[the bands' velocities (r2SCAN, with PBEsol's spin-orbit correction)] Bi3Te4 (R-3m): unscreened plasma frequency (r2SCAN, spin-orbit corrected where applicable) = 2.77 eV
[the bands' velocities (r2SCAN, with PBEsol's spin-orbit correction)] TiW2Tc (Pmma), spin-orbit: if heavy: unscreened plasma frequency (r2SCAN, spin-orbit corrected where applicable) = 5.59 eV
[the bands' velocities (r2SCAN, with PBEsol's spin-orbit correction)] Pt2TeSe2 (R-3m), spin-orbit: if heavy: unscreened plasma frequency (r2SCAN, spin-orbit corrected where applicable) = 2.36 eV
[the bands' velocities (r2SCAN, with PBEsol's spin-orbit correction)] SrHf2N3 (P-3m1), spin-orbit: if heavy: unscreened plasma frequency (r2SCAN, spin-orbit corrected where applicable) = 4.84 eV
[the bands' velocities (r2SCAN, with PBEsol's spin-orbit correction)] Ta5N6 (P63/mcm): unscreened plasma frequency (r2SCAN, spin-orbit corrected where applicable) = 2.92 eV
[the bands' velocities (r2SCAN, with PBEsol's spin-orbit correction)] Pt4Zn3Ga (Pmmm), spin-orbit: if heavy: unscreened plasma frequency (r2SCAN, spin-orbit corrected where applicable) = 6.76 eV
[the bands' velocities (r2SCAN, with PBEsol's spin-orbit correction)] MgHf2ZrN4 (I4/mmm), spin-orbit: if heavy: unscreened plasma frequency (r2SCAN, spin-orbit corrected where applicable) = 5.93 eV
[the bands' velocities (r2SCAN, with PBEsol's spin-orbit correction)] ReTcB4 (Pmm2): unscreened plasma frequency (r2SCAN, spin-orbit corrected where applicable) = 5.62 eV
[the bands' velocities (r2SCAN, with PBEsol's spin-orbit correction)] TaSiAs (P4/nmm), spin-orbit: if heavy: unscreened plasma frequency (r2SCAN, spin-orbit corrected where applicable) = 2.23 eV
[the bands' velocities (r2SCAN, with PBEsol's spin-orbit correction)] In3Te (R-3m), spin-orbit: if heavy: unscreened plasma frequency (r2SCAN, spin-orbit corrected where applicable) = 5.95 eV
[the bands' velocities (r2SCAN, with PBEsol's spin-orbit correction)] TaMo3 (P4/nmm), spin-orbit: if heavy: unscreened plasma frequency (r2SCAN, spin-orbit corrected where applicable) = 6.27 eV
[the bands' velocities (r2SCAN, with PBEsol's spin-orbit correction)] TlOsOBr4 (C2/m): unscreened plasma frequency (r2SCAN, spin-orbit corrected where applicable) = 1.68 eV
[the bands' velocities (r2SCAN, with PBEsol's spin-orbit correction)] MgPt (P4/mmm), spin-orbit: if heavy: unscreened plasma frequency (r2SCAN, spin-orbit corrected where applicable) = 6.89 eV
[the bands' velocities (r2SCAN, with PBEsol's spin-orbit correction)] Th4C3Sb (R-3m), spin-orbit: if heavy: unscreened plasma frequency (r2SCAN, spin-orbit corrected where applicable) = 3.04 eV
[the bands' velocities (r2SCAN, with PBEsol's spin-orbit correction)] Sc3HfN4 (Pm-3m), spin-orbit: if heavy: unscreened plasma frequency (r2SCAN, spin-orbit corrected where applicable) = 5.06 eV
[the bands' velocities (r2SCAN, with PBEsol's spin-orbit correction)] Sc4Sb3Se (Cmmm): unscreened plasma frequency (r2SCAN, spin-orbit corrected where applicable) = 3.46 eV